DFT results

| formula | space group | theory | result |
|---|---|---|---|
| Li$_2$HgGeF$_8$ | C2/m, No. 12 | r²SCAN | 2p orbital population per F atom (occupied states) 5.7; occupied F 2p band center relative to the valence band maximum -2.81 eV |
| Pr$_2$Zn$_{17}$ | R$\bar{3}$m, No. 166 | r²SCAN | 5d orbital population per Pr atom (occupied states) 3.3; centroid of the occupied Pr 5d PDOS (E$_F$ = 0) -2.06 eV; 3d orbital population per Zn atom (occupied states) 10; centroid of the occupied Zn 3d PDOS (E$_F$ = 0) -7.68 eV |